Computed values

When an Ir atom dissolved interstitially in amorphous Al2O3 (charge 0 e, most stable site in each amorphous cell, cell-averaged) is calculated with r2SCAN (remark: this method missed its lab check; a learned potential made the glass), the shortest interatomic distance from Ir is 2.01 Å.

We ran PBEsol on substitutional Ir on the Ru site at a prismatic ⟨a⟩ edge dislocation in hexagonal Ru (space group P63/mmc, No. 194) (slip vector 1/3⟨11-20⟩, slip plane (1-100), dislocation line parallel to [0001], linear defect density 1 per 8.5 Å) and found that its bulk value of the shortest Ir bond length is 2.64 Å and its net charge on the iridium atom from Löwdin population analysis, in the bulk is 0.27 e.